Calculated properties

formula	space group	method	result
Ti4AlN3	P63/mmc	MACE-MPA-0 (machine-learned potential)	formation energy -1.50 eV per atom
HfZrN2	C2/m	DFT-PBE	cell volume per atom 11.9 Å^3/atom